{"formula": "amorphous SiO2 with 4.1 OH per nm²", "case": "reaction O-H* + HfCl4 → O-HfCl3* + HCl at a full inhibitor layer of CF3COOH (bound by CF3COOH + OH* → C2O2F3* + H2O; 3.4 per nm²), 1.45 nm² cell", "xc": "ωB97M-V//r2SCAN+rVV10", "remark": "not checked against measurements; one patch of a glass that a learned potential made; the slab has a lower form", "apparent barrier (transition state vs. separated reactants) [eV]": 0.48, "activation energy from the adsorbed state [eV]": 1.27, "transition-state destabilization by the inhibitor (positive if raised), inhibited minus uninhibited surface at their respective best sites [eV]": 1.20, "reaction energy before product desorption, relative to the separated reactants [eV]": 0.39, "overall reaction energy, separated reactants to separated products [eV]": 0.41}
{"formula": "dissociation of gaseous ZnCl(NSi2H6)⁻ into ZnCl⁻ and NSi2H6", "xc": "ωB97M-V//ωB97X-D3(BJ)", "remark": "not checked against measurements", "D(0 K) [eV]": 2.74}
{"formula": "an O vacancy near the interface of Hf0.5Zr0.5O2/SiO2 on Si(001)", "case": "0.4 Å into the amorphous SiO2 from interface 3, the second interface of SiO2 with Hf0.5Zr0.5O2, at a site bonded to 1 Hf + 1 Si + 1 Zr", "xc": "HSE", "remark": "one site in one model; this method missed its lab check", "one third of the trace of the 91Zr hyperfine tensor A, atom with the most spin, charge state +1 [MHz]": -130.3}
{"formula": "Al-doped rutile TiO2 with 1 Al replacing Ti and 1 interstitial H per 8 formula units", "case": "most stable configuration considered, (110) epilayer with -2% biaxial strain, P1 symmetry, undistorted rutile axes ordered so that a ≤ b", "xc": "DFT-LDA", "remark": "not checked against measurements; the cell is polar, so this may be a frozen ferroelectric's response; undoped rutile TiO2 comes out much too soft; includes local shifts around the defects", "point-charge polarization with formal ionic charges [μC/cm²]": 11.8}
{"formula": "a-Ga-Zn-O (cation ratio Ga:Zn = 1:5)", "case": "Zn atom (neighbours O at 1.96, 1.99, 2.00 and 2.01 Å; nearest metal Zn at 2.80 Å; 3.87 Å from the defect) at an O vacancy (charge +1; the missing O was bonded to 4 Zn; nearest metals Zn at 1.5 Å, Zn at 2.0 Å, Zn at 2.0 Å, Zn at 2.9 Å and Zn at 3.5 Å)", "xc": "HSE06 on r2SCAN geometries", "remark": "not checked against measurements; a learned potential made the glass; the isotropic part lacks core polarization; this form is never the stable one in HSE06", "⁶⁷Zn isotropic hyperfine parameter A_iso [MHz]": 6.1, "smallest-magnitude ⁶⁷Zn A-tensor principal component [MHz]": 5.7, "intermediate-magnitude ⁶⁷Zn A-tensor principal component [MHz]": 6.2, "⁶⁷Zn hyperfine principal value (largest in magnitude) [MHz]": 6.2}
{"formula": "Ir in place of one Ti atom 1.8 Å below the Si-terminated C54-TiSi2(111) surface", "case": "axes a < b < c", "xc": "rev-vdW-DF2", "remark": "this method missed its lab check on pure metals; the clean surface is partly reconstructed", "E_sub (Ir replacing Ti, solid Ir and Ti as references) [eV]": 0.84, "E_seg (vs. equivalent site 4.7 Å deep, negative when this site is preferred) [eV]": -0.18}
{"formula": "zinc-blende gallium monoarsenide", "case": "Pd interstitial defect, Δμi = 0 for all elements, relative to the elemental phases", "xc": "rev-vdW-DF2 with HSE06 band edges", "remark": "a lower state may be missing; not checked against measurements", "defect formation energy E^f for a mid-gap Fermi level [eV]": 1.36, "favored charge state for the Fermi level at the gap center [e]": 0.00}
{"formula": "Si-site In complexed with H in the vicinity of the Si(001)–SiO2 interface", "case": "3.6 Å deep in Si, measured from interface 1", "xc": "HSE", "remark": "one site in one model; not checked against measurements", "passivation energy relative to H2 molecules (negative if exothermic) with the Fermi level at Si midgap [eV]": 0.19}